DFT results

Q: What does PBE give for TaIrAl2 (I-4m2) (-2.4% uniaxial strain along [110])?
A: The DOS at the Fermi level is 0.549 states/eV per atom and the average vF is 3.582 10⁵ m/s.

Task: estimate the PBE result for tetragonal PbLi2NAs (P4/mmm, tetragonal) (biaxially strained by +1% in the (001) plane, cell otherwise fixed).
Answer: mean distance to the closest neighbouring atom 2.331 Å, smallest first-neighbour distance of lead 2.367 Å and distance from lead to the furthest atom in its first coordination sphere 2.367 Å